Relaxed structures from a DFT study of interstitial B at the coincidence interface of Si-terminated NiSi2(111) with N-terminated TiN(111)

They can include metastable forms and reference structures, such as a clean host or a free molecule. Learned potentials proposed many of the starting structures, and made any amorphous part.

A slab (BN48Ni36Si72Ti36), relaxed in r2SCAN with the first 45 atoms held:
193
Lattice="9.52 3.2978 0 -7.616 6.5957 0 0 0 37.05" pbc="T T F"
Ti 0.306 1.656 12.431
Ti 2.287 3.661 12.417
Ti -0.454 4.377 12.404
Ti -3.348 4.911 12.533
Ti 3.202 8.759 12.548
Ti -2.504 2.222 12.554
Ti 5.094 3.204 12.62
Ti 4.212 5.913 12.556
Ti 1.45 6.527 12.563
Ti -1.447 7.036 12.591
Ti -4.405 7.54 12.559
Ti 0.417 9.352 12.62
N 1.895 2.041 13.598
N -0.888 2.814 13.59
N 1.159 4.834 13.589
N 6.697 3.858 13.659
N -1.688 5.34 13.724
N 0.177 7.631 13.656
N -2.803 8.081 13.655
N 0.099 0.089 13.759
N -3.789 3.319 13.809
N 3.753 4.257 13.755
N -4.71 5.871 13.808
N 3.059 7.093 13.819
Si -4.98 4.329 14.694
Si 1.004 1.163 14.906
Si -1.187 4.036 14.895
Si 2.369 4.491 14.895
Si 6.536 4.207 15.338
Si 0.58 7.601 15.334
Si -3.011 7.752 15.336
Ni -3.132 3.182 15.876
Ni -4.908 6.486 15.88
Ni 2.627 6.594 15.879
Ni 0.74 3.223 16.095
Ni 8.427 3.162 16.114
Ni 4.562 3.312 16.117
Ni -1.251 6.493 16.138
Si -1.142 2.089 16.631
Si 2.664 2.154 16.641
Si 0.696 5.419 16.644
Si -3.08 5.336 16.718
Si 4.481 5.473 16.72
Si -1.163 8.72 16.693
Si 2.723 8.744 16.725
N 1.996 2.124 6.501
N -0.874 2.677 6.5
N -3.728 3.229 6.519
N 6.744 3.774 6.528
N 3.9 4.327 6.516
N 1.041 4.886 6.5
N -1.82 5.434 6.512
N -4.672 5.974 6.518
N 2.944 7.082 6.52
N 0.085 7.636 6.527
N -2.762 8.175 6.526
N 1.986 9.821 6.516
Ti -1.184 1.028 7.331
Ti 3.579 2.681 7.33
Ti 0.721 3.23 7.297
Ti -2.134 3.782 7.318
Ti -4.992 4.329 7.335
Ti 5.485 4.878 7.342
Ti 2.627 5.426 7.322
Ti -0.233 5.98 7.326
Ti -3.09 6.533 7.337
Ti -5.946 7.078 7.322
Ti 1.67 8.173 7.342
Ti -1.183 8.726 7.362
N 0.393 1.575 8.839
N 2.318 3.772 8.839
N -0.547 4.34 8.835
N 5.162 3.218 8.886
N -3.403 4.881 8.879
N -6.265 5.429 8.883
N 7.048 5.429 8.867
N 4.211 5.973 8.883
N 1.366 6.543 8.866
N -1.489 7.083 8.881
N -4.349 7.61 8.865
N 0.394 9.285 8.886
Ti 1.992 2.112 9.978
Ti -0.881 2.685 9.973
Ti 3.898 4.327 10.013
Ti 1.054 4.89 9.973
Ti -1.818 5.434 9.998
Ti -4.673 5.966 10.036
Ti -7.534 6.525 10.013
Ti 5.786 6.53 10.034
Ti 2.951 7.086 10.043
Ti 6.732 3.783 10.066
Ti 0.102 7.642 10.062
Ti -2.766 8.159 10.06
N 0.719 3.228 11.178
N -2.138 3.797 11.239
N 2.64 5.42 11.249
N -5.958 7.066 11.249
N 3.586 2.629 11.268
N -4.992 4.328 11.297
N 8.289 4.347 11.269
N 5.462 4.866 11.301
N -0.192 6.013 11.259
N -3.068 6.52 11.29
N 1.67 8.198 11.301
N -1.183 8.73 11.346
Si -3.099 3.211 18.185
Si -4.94 6.488 18.19
Si 2.652 6.557 18.191
Si 0.741 3.212 18.307
Si 8.408 3.225 18.323
Si 4.52 3.27 18.325
Si -1.186 6.47 18.34
Ni -1.202 2.132 19.039
Ni 2.655 2.076 19.035
Ni 0.774 5.435 19.031
Ni -1.167 8.722 19.03
Ni -3.087 5.378 19.097
Ni 4.533 5.467 19.082
Ni 2.683 8.723 19.087
Si 0.732 1.035 19.806
Si -1.15 4.318 19.802
Si 2.65 4.306 19.783
Si 6.435 4.331 19.814
Si -3.067 7.597 19.817
Si 0.753 7.621 19.792
Si -4.977 4.329 19.867
Si -1.179 2.123 21.377
Si 2.651 2.107 21.371
Si -3.087 5.408 21.408
Si 0.751 5.402 21.359
Si 4.561 5.452 21.389
Si -1.168 8.715 21.379
Si 2.642 8.723 21.394
Ni 0.726 1.036 22.139
Ni -1.154 4.317 22.132
Ni 2.674 4.309 22.093
Ni 6.45 4.325 22.148
Ni -3.069 7.614 22.148
Ni 0.729 7.59 22.105
Ni -4.994 4.344 22.195
Si -3.067 3.228 22.923
Si 0.754 3.231 22.906
Si 4.577 3.224 22.942
Si 8.351 3.206 22.893
Si -1.175 6.49 22.934
Si 2.634 6.502 22.909
Si -5.002 6.555 22.966
Si 2.713 4.312 24.439
Si 0.709 7.536 24.443
Si -5.011 4.366 24.506
Si -3.08 7.625 24.492
Si 0.636 1.082 24.578
Si -1.155 4.212 24.559
Si 6.561 4.369 24.569
Ni 8.348 3.054 25.14
Ni 4.601 3.221 25.242
Ni -3.155 3.287 25.187
Ni 0.862 3.303 25.166
Ni -1.213 6.478 25.229
Ni 2.629 6.483 25.201
Ni -4.997 6.581 25.265
Si 0.708 5.429 26.011
Si 4.549 5.418 26
Si -1.163 8.681 26.017
Si 2.643 8.689 25.985
Ni -1.117 2.06 26.118
Si 2.669 2.172 26.063
Si -3.117 5.438 26.057
Si -2.975 3.217 27.483
Si 0.655 3.216 27.488
Si 8.321 3.251 27.45
Si 4.517 3.258 27.632
Si 2.615 6.472 27.553
Si -5.043 6.596 27.65
Si -1.204 6.554 27.608
B -1.296 2.237 28.141
Ni 2.617 8.649 28.243
Ni -3.07 5.414 28.348
Ni 0.661 5.367 28.282
Ni 4.626 5.473 28.271
Ni -1.145 8.791 28.302
Ni 0.388 1.193 28.415
Ni 2.667 2.205 28.355
Si -1.185 4.198 29.141
Si -4.958 4.335 29.074
Si 6.526 4.381 29.067
Si 0.686 7.561 29.064
Si -3.063 7.653 29.061
Si 2.643 4.439 29.168
Si -1.087 1.965 30.245
Si 0.904 0.393 30.352
Si 2.55 7.914 30.57
Si 4.064 5.785 30.697

A slab (N48Ni36Si72Ti36), relaxed in r2SCAN with the first 45 atoms held:
192
Lattice="9.52 3.2978 0 -7.616 6.5957 0 0 0 37.05" pbc="T T F"
Ti 0.306 1.656 12.431
Ti 2.287 3.661 12.417
Ti -0.454 4.377 12.404
Ti -3.348 4.911 12.533
Ti 3.202 8.759 12.548
Ti -2.504 2.222 12.554
Ti 5.094 3.204 12.62
Ti 4.212 5.913 12.556
Ti 1.45 6.527 12.563
Ti -1.447 7.036 12.591
Ti -4.405 7.54 12.559
Ti 0.417 9.352 12.62
N 1.895 2.041 13.598
N -0.888 2.814 13.59
N 1.159 4.834 13.589
N 6.697 3.858 13.659
N -1.688 5.34 13.724
N 0.177 7.631 13.656
N -2.803 8.081 13.655
N 0.099 0.089 13.759
N -3.789 3.319 13.809
N 3.753 4.257 13.755
N -4.71 5.871 13.808
N 3.059 7.093 13.819
Si -4.98 4.329 14.694
Si 1.004 1.163 14.906
Si -1.187 4.036 14.895
Si 2.369 4.491 14.895
Si 6.536 4.207 15.338
Si 0.58 7.601 15.334
Si -3.011 7.752 15.336
Ni -3.132 3.182 15.876
Ni -4.908 6.486 15.88
Ni 2.627 6.594 15.879
Ni 0.74 3.223 16.095
Ni 8.427 3.162 16.114
Ni 4.562 3.312 16.117
Ni -1.251 6.493 16.138
Si -1.142 2.089 16.631
Si 2.664 2.154 16.641
Si 0.696 5.419 16.644
Si -3.08 5.336 16.718
Si 4.481 5.473 16.72
Si -1.163 8.72 16.693
Si 2.723 8.744 16.725
N 1.996 2.124 6.501
N -0.874 2.677 6.5
N -3.729 3.229 6.519
N 6.744 3.774 6.528
N 3.9 4.328 6.516
N 1.041 4.886 6.5
N -1.82 5.434 6.512
N -4.672 5.974 6.518
N 2.943 7.082 6.52
N 0.085 7.636 6.526
N -2.762 8.175 6.526
N 1.985 9.821 6.516
Ti -1.184 1.029 7.33
Ti 3.578 2.681 7.33
Ti 0.72 3.23 7.297
Ti -2.135 3.782 7.318
Ti -4.992 4.329 7.335
Ti 5.485 4.878 7.342
Ti 2.626 5.426 7.322
Ti -0.233 5.98 7.326
Ti -3.09 6.533 7.337
Ti -5.947 7.078 7.322
Ti 1.67 8.173 7.342
Ti -1.184 8.726 7.362
N 0.392 1.575 8.839
N 2.318 3.772 8.838
N -0.547 4.34 8.835
N 5.162 3.218 8.886
N -3.403 4.881 8.879
N -6.265 5.43 8.883
N 7.048 5.429 8.867
N 4.211 5.973 8.883
N 1.366 6.543 8.866
N -1.489 7.083 8.881
N -4.349 7.61 8.865
N 0.394 9.285 8.886
Ti 1.992 2.112 9.978
Ti -0.881 2.685 9.973
Ti 3.898 4.327 10.013
Ti 1.054 4.89 9.973
Ti -1.818 5.434 9.998
Ti -4.673 5.966 10.036
Ti -7.534 6.525 10.013
Ti 5.785 6.53 10.035
Ti 2.951 7.086 10.043
Ti 6.731 3.783 10.066
Ti 0.102 7.642 10.061
Ti -2.767 8.159 10.06
N 0.719 3.228 11.178
N -2.138 3.797 11.239
N 2.64 5.42 11.249
N -5.958 7.066 11.249
N 3.586 2.629 11.268
N -4.992 4.328 11.297
N 8.289 4.347 11.269
N 5.463 4.866 11.301
N -0.192 6.013 11.259
N -3.069 6.52 11.29
N 1.669 8.198 11.3
N -1.183 8.73 11.346
Si -3.101 3.21 18.184
Si -4.944 6.486 18.19
Si 2.652 6.556 18.191
Si 0.741 3.212 18.309
Si 8.406 3.226 18.322
Si 4.517 3.269 18.325
Si -1.187 6.471 18.34
Ni -1.206 2.133 19.039
Ni 2.655 2.069 19.04
Ni 0.773 5.439 19.033
Ni -1.168 8.726 19.025
Ni -3.09 5.378 19.092
Ni 4.533 5.466 19.086
Ni 2.678 8.722 19.092
Si 0.726 1.034 19.807
Si -1.152 4.321 19.801
Si 2.648 4.303 19.778
Si 6.433 4.329 19.82
Si -3.06 7.595 19.817
Si 0.746 7.625 19.798
Si -4.979 4.329 19.863
Si -1.183 2.12 21.377
Si 2.657 2.095 21.375
Si -3.084 5.404 21.403
Si 0.75 5.408 21.36
Si 4.559 5.449 21.393
Si -1.167 8.719 21.375
Si 2.635 8.72 21.398
Ni 0.717 1.032 22.139
Ni -1.154 4.318 22.127
Ni 2.672 4.298 22.083
Ni -3.049 7.604 22.147
Ni 0.716 7.6 22.118
Ni -4.996 4.344 22.191
Ni 6.447 4.322 22.162
Si -3.067 3.231 22.914
Si 0.75 3.23 22.892
Si 4.573 3.211 22.943
Si 8.345 3.208 22.918
Si 2.623 6.498 22.881
Si -4.994 6.56 22.945
Si -1.168 6.479 22.968
Si 2.713 4.307 24.426
Si -5.013 4.376 24.499
Si -3.046 7.608 24.499
Si 0.696 7.559 24.466
Si 0.626 1.087 24.567
Si -1.162 4.209 24.561
Si 6.56 4.382 24.586
Ni 0.865 3.301 25.145
Ni 8.347 3.084 25.184
Ni 4.592 3.199 25.243
Ni -3.165 3.304 25.172
Ni 2.608 6.481 25.153
Ni -4.985 6.608 25.23
Ni -1.183 6.457 25.282
Si 4.536 5.425 25.917
Si 2.656 8.697 25.916
Ni -1.152 2.128 26.075
Si 2.657 2.162 26.089
Si -3.11 5.427 26.067
Si 0.741 5.419 26.069
Si -1.15 8.685 26.055
Si 0.575 3.143 27.387
Si -2.868 3.109 27.509
Si 8.375 3.347 27.547
Si 2.609 6.467 27.523
Si 4.532 3.23 27.618
Si -4.98 6.574 27.601
Si -1.177 6.526 27.664
Ni 4.598 5.493 28.111
Ni 2.675 8.646 28.105
Ni -1.159 8.752 28.336
Ni 2.56 2.176 28.403
Ni -3.124 5.404 28.357
Ni 0.733 5.363 28.377
Ni -1.068 2.095 28.654
Si -1.271 4.356 29.099
Si -3.088 7.643 29.07
Si 0.814 7.671 29.109
Si 2.807 4.45 29.205
Si 6.402 4.373 29.196
Si 0.76 0.768 29.272
Si 4.529 7.577 29.296
Si 0.787 3.211 29.958
Si 4.6 5.398 30.537
Si 2.624 8.591 30.535

A slab (N48Ni36Si72Ti36), relaxed in r2SCAN with the first 45 atoms held:
192
Lattice="9.52 3.2978 0 -7.616 6.5957 0 0 0 37.05" pbc="T T F"
Ti 0.306 1.656 12.431
Ti 2.287 3.661 12.417
Ti -0.454 4.377 12.404
Ti -3.348 4.911 12.533
Ti 3.202 8.759 12.548
Ti -2.504 2.222 12.554
Ti 5.094 3.204 12.62
Ti 4.212 5.913 12.556
Ti 1.45 6.527 12.563
Ti -1.447 7.036 12.591
Ti -4.405 7.54 12.559
Ti 0.417 9.352 12.62
N 1.895 2.041 13.598
N -0.888 2.814 13.59
N 1.159 4.834 13.589
N 6.697 3.858 13.659
N -1.688 5.34 13.724
N 0.177 7.631 13.656
N -2.803 8.081 13.655
N 0.099 0.089 13.759
N -3.789 3.319 13.809
N 3.753 4.257 13.755
N -4.71 5.871 13.808
N 3.059 7.093 13.819
Si -4.98 4.329 14.694
Si 1.004 1.163 14.906
Si -1.187 4.036 14.895
Si 2.369 4.491 14.895
Si 6.536 4.207 15.338
Si 0.58 7.601 15.334
Si -3.011 7.752 15.336
Ni -3.132 3.182 15.876
Ni -4.908 6.486 15.88
Ni 2.627 6.594 15.879
Ni 0.74 3.223 16.095
Ni 8.427 3.162 16.114
Ni 4.562 3.312 16.117
Ni -1.251 6.493 16.138
Si -1.142 2.089 16.631
Si 2.664 2.154 16.641
Si 0.696 5.419 16.644
Si -3.08 5.336 16.718
Si 4.481 5.473 16.72
Si -1.163 8.72 16.693
Si 2.723 8.744 16.725
N 1.996 2.124 6.502
N -0.874 2.677 6.501
N -3.729 3.229 6.519
N 6.744 3.775 6.528
N 3.899 4.328 6.516
N 1.041 4.887 6.5
N -1.82 5.434 6.512
N -4.672 5.974 6.519
N 2.943 7.082 6.521
N 0.085 7.636 6.527
N -2.763 8.175 6.527
N 1.985 9.821 6.516
Ti -1.184 1.029 7.331
Ti 3.578 2.681 7.331
Ti 0.72 3.23 7.298
Ti -2.135 3.782 7.319
Ti -4.992 4.33 7.335
Ti 5.485 4.878 7.343
Ti 2.626 5.426 7.323
Ti -0.233 5.98 7.327
Ti -3.09 6.533 7.338
Ti -5.947 7.078 7.323
Ti 1.67 8.173 7.343
Ti -1.184 8.726 7.362
N 0.393 1.575 8.839
N 2.318 3.772 8.839
N -0.547 4.34 8.835
N 5.161 3.218 8.886
N -3.403 4.881 8.879
N -6.265 5.429 8.884
N 7.048 5.429 8.867
N 4.211 5.973 8.884
N 1.366 6.543 8.867
N -1.489 7.083 8.882
N -4.349 7.61 8.866
N 0.394 9.285 8.886
Ti 1.992 2.112 9.978
Ti -0.881 2.685 9.974
Ti 3.898 4.327 10.014
Ti 1.054 4.89 9.973
Ti -1.818 5.434 9.999
Ti -4.673 5.966 10.036
Ti -7.534 6.525 10.014
Ti 5.786 6.53 10.035
Ti 2.951 7.086 10.043
Ti 6.732 3.783 10.067
Ti 0.102 7.642 10.062
Ti -2.767 8.16 10.06
N 0.719 3.228 11.178
N -2.138 3.797 11.239
N 2.64 5.42 11.25
N -5.958 7.066 11.249
N 3.586 2.629 11.268
N -4.992 4.328 11.297
N 8.289 4.347 11.27
N 5.462 4.866 11.302
N -0.192 6.013 11.259
N -3.068 6.52 11.29
N 1.669 8.198 11.301
N -1.183 8.73 11.346
Si -3.105 3.208 18.184
Si -4.942 6.486 18.19
Si 2.652 6.558 18.191
Si 0.738 3.213 18.309
Si 8.407 3.225 18.322
Si 4.515 3.267 18.324
Si -1.186 6.47 18.34
Ni -1.209 2.132 19.038
Ni 2.65 2.072 19.037
Ni 0.775 5.439 19.032
Ni -1.169 8.723 19.021
Ni -3.087 5.375 19.091
Ni 4.527 5.46 19.086
Ni 2.682 8.725 19.091
Si 0.725 1.036 19.81
Si -1.149 4.319 19.803
Si 2.644 4.302 19.789
Si 6.431 4.327 19.816
Si -3.065 7.595 19.807
Si 0.748 7.626 19.793
Si -4.977 4.324 19.86
Si -1.186 2.123 21.376
Si 2.646 2.101 21.371
Si -3.084 5.401 21.398
Si 0.751 5.409 21.36
Si 4.553 5.442 21.392
Si -1.17 8.72 21.368
Si 2.64 8.725 21.396
Ni 0.715 1.04 22.145
Ni -1.148 4.32 22.133
Ni 2.661 4.298 22.108
Ni -3.061 7.607 22.131
Ni 0.721 7.605 22.11
Ni -4.99 4.335 22.185
Ni 6.444 4.319 22.159
Si -3.059 3.225 22.913
Si 0.742 3.225 22.938
Si 4.568 3.212 22.939
Si 8.346 3.213 22.92
Si -1.173 6.489 22.942
Si 2.625 6.504 22.889
Si -5 6.551 22.93
Si 2.683 4.309 24.448
Si 0.701 7.566 24.441
Si -5.004 4.353 24.485
Si -3.069 7.614 24.466
Si 0.633 1.083 24.578
Si -1.155 4.224 24.559
Si 6.536 4.358 24.575
Ni 8.34 3.092 25.186
Ni 4.574 3.194 25.243
Ni -3.13 3.273 25.172
Ni 0.826 3.29 25.224
Ni -1.198 6.48 25.248
Ni 2.615 6.5 25.174
Ni -4.987 6.574 25.212
Si 4.534 5.417 25.931
Si -3.107 5.419 26.026
Si 0.726 5.451 26.034
Si -1.179 8.685 26.044
Si 2.652 8.693 25.974
Si 2.644 2.142 26.078
Ni -1.178 2.103 26.369
Si -3.046 3.198 27.476
Si 8.3 3.151 27.495
Si 0.669 3.292 27.536
Si -4.977 6.545 27.538
Si 2.593 6.51 27.536
Si 4.492 3.223 27.601
Si -1.21 6.553 27.603
Ni 4.52 5.459 28.139
Ni 0.38 1.21 28.192
Ni 2.696 8.675 28.235
Ni -3.11 5.406 28.322
Ni 0.687 5.441 28.339
Ni 2.643 2.127 28.416
Ni -1.197 8.746 28.364
Si -1.392 2.154 28.923
Si 2.648 4.398 29.129
Si -3.088 7.595 29.076
Si 0.774 7.657 29.124
Si -1.213 4.488 29.162
Si 4.574 7.54 29.201
Si 6.138 4.245 29.357
Si 1.505 0.559 29.891
Si 4.356 5.388 30.561
Si 2.711 8.288 30.663

A slab (N48Ni36Si72Ti36), relaxed in r2SCAN with the first 45 atoms held:
192
Lattice="9.52 3.2978 0 -7.616 6.5957 0 0 0 37.05" pbc="T T F"
Ti 0.306 1.656 12.431
Ti 2.287 3.661 12.417
Ti -0.454 4.377 12.404
Ti -3.348 4.911 12.533
Ti 3.202 8.759 12.548
Ti -2.504 2.222 12.554
Ti 5.094 3.204 12.62
Ti 4.212 5.913 12.556
Ti 1.45 6.527 12.563
Ti -1.447 7.036 12.591
Ti -4.405 7.54 12.559
Ti 0.417 9.352 12.62
N 1.895 2.041 13.598
N -0.888 2.814 13.59
N 1.159 4.834 13.589
N 6.697 3.858 13.659
N -1.688 5.34 13.724
N 0.177 7.631 13.656
N -2.803 8.081 13.655
N 0.099 0.089 13.759
N -3.789 3.319 13.809
N 3.753 4.257 13.755
N -4.71 5.871 13.808
N 3.059 7.093 13.819
Si -4.98 4.329 14.694
Si 1.004 1.163 14.906
Si -1.187 4.036 14.895
Si 2.369 4.491 14.895
Si 6.536 4.207 15.338
Si 0.58 7.601 15.334
Si -3.011 7.752 15.336
Ni -3.132 3.182 15.876
Ni -4.908 6.486 15.88
Ni 2.627 6.594 15.879
Ni 0.74 3.223 16.095
Ni 8.427 3.162 16.114
Ni 4.562 3.312 16.117
Ni -1.251 6.493 16.138
Si -1.142 2.089 16.631
Si 2.664 2.154 16.641
Si 0.696 5.419 16.644
Si -3.08 5.336 16.718
Si 4.481 5.473 16.72
Si -1.163 8.72 16.693
Si 2.723 8.744 16.725
N 1.995 2.124 6.501
N -0.874 2.677 6.5
N -3.729 3.229 6.519
N 6.743 3.774 6.528
N 3.899 4.327 6.516
N 1.041 4.886 6.5
N -1.82 5.434 6.512
N -4.673 5.974 6.518
N 2.943 7.082 6.52
N 0.085 7.636 6.526
N -2.763 8.175 6.526
N 1.985 9.821 6.516
Ti -1.185 1.028 7.331
Ti 3.578 2.681 7.33
Ti 0.72 3.23 7.297
Ti -2.135 3.782 7.318
Ti -4.992 4.329 7.335
Ti 5.485 4.878 7.342
Ti 2.626 5.426 7.322
Ti -0.233 5.98 7.326
Ti -3.09 6.533 7.337
Ti -5.947 7.077 7.322
Ti 1.67 8.173 7.342
Ti -1.184 8.726 7.362
N 0.392 1.575 8.839
N 2.317 3.772 8.839
N -0.547 4.34 8.835
N 5.161 3.218 8.886
N -3.403 4.881 8.879
N -6.265 5.43 8.883
N 7.048 5.429 8.867
N 4.211 5.973 8.883
N 1.366 6.543 8.866
N -1.489 7.083 8.881
N -4.349 7.61 8.865
N 0.394 9.285 8.886
Ti 1.992 2.111 9.978
Ti -0.881 2.685 9.973
Ti 3.898 4.327 10.013
Ti 1.054 4.89 9.973
Ti -1.818 5.434 9.998
Ti -4.674 5.966 10.036
Ti -7.535 6.525 10.013
Ti 5.786 6.531 10.035
Ti 2.951 7.086 10.043
Ti 6.731 3.783 10.066
Ti 0.102 7.642 10.062
Ti -2.767 8.159 10.06
N 0.719 3.228 11.178
N -2.138 3.797 11.238
N 2.64 5.42 11.249
N -5.958 7.066 11.248
N 3.586 2.629 11.268
N -4.992 4.328 11.296
N 8.289 4.347 11.269
N 5.463 4.866 11.301
N -0.192 6.013 11.258
N -3.069 6.52 11.29
N 1.669 8.198 11.3
N -1.183 8.73 11.346
Si -3.104 3.21 18.185
Si -4.944 6.488 18.192
Si 2.648 6.557 18.192
Si 0.739 3.215 18.309
Si 8.406 3.229 18.322
Si 4.514 3.268 18.324
Si -1.188 6.472 18.339
Ni -1.206 2.138 19.039
Ni 2.651 2.072 19.044
Ni 0.769 5.439 19.039
Ni -1.169 8.728 19.026
Ni -3.089 5.378 19.091
Ni 4.527 5.461 19.082
Ni 2.676 8.724 19.093
Si 0.722 1.038 19.812
Si -1.154 4.322 19.81
Si 2.643 4.304 19.784
Si 6.433 4.333 19.816
Si -3.063 7.596 19.811
Si 0.744 7.626 19.8
Si -4.979 4.325 19.852
Si -1.181 2.13 21.38
Si 2.649 2.102 21.379
Si -3.088 5.403 21.402
Si 0.741 5.407 21.37
Si 4.555 5.442 21.389
Si -1.168 8.722 21.375
Si 2.633 8.723 21.4
Ni 0.713 1.039 22.146
Ni -1.164 4.32 22.145
Ni 2.663 4.303 22.094
Ni -3.054 7.606 22.134
Ni 0.715 7.602 22.118
Ni -4.996 4.332 22.17
Ni 6.452 4.331 22.15
Si -3.077 3.23 22.929
Si 0.743 3.234 22.916
Si 4.575 3.218 22.92
Si 8.341 3.208 22.92
Si -4.996 6.547 22.917
Si 2.622 6.506 22.889
Si -1.174 6.487 22.968
Si 2.698 4.317 24.444
Si -5.029 4.364 24.483
Si -3.058 7.608 24.485
Si 0.687 7.556 24.472
Si 0.61 1.102 24.583
Si -1.181 4.205 24.597
Si 6.557 4.391 24.579
Ni 8.336 3.081 25.184
Ni 4.605 3.208 25.198
Ni -3.2 3.303 25.195
Ni 0.845 3.315 25.18
Ni 2.601 6.5 25.164
Ni -4.997 6.575 25.183
Ni -1.202 6.471 25.281
Si 2.648 8.708 25.944
Ni -1.173 2.135 26.034
Si 2.657 2.15 25.974
Si 4.515 5.415 25.951
Si -3.124 5.429 26.066
Si 0.727 5.43 26.077
Si -1.161 8.689 26.068
Si -2.936 3.113 27.536
Si 0.602 3.156 27.518
Si 8.341 3.307 27.537
Si 2.617 6.529 27.536
Si 4.546 3.215 27.571
Si -4.945 6.543 27.559
Si -1.176 6.509 27.691
Ni 2.602 2.145 28.2
Ni 4.521 5.432 28.167
Ni 2.678 8.737 28.154
Ni -3.095 5.376 28.351
Ni 0.752 5.415 28.358
Ni -1.179 8.732 28.351
Ni -1.144 2.06 28.57
Si -1.167 4.288 29.069
Si 0.804 7.676 29.119
Si 2.646 4.303 29.215
Si 6.385 4.336 29.193
Si -3.119 7.628 29.165
Si 4.522 7.584 29.226
Si 0.778 0.985 29.295
Si 4.526 5.305 30.523
Si 2.652 8.65 30.517
Si 2.749 2.041 30.559
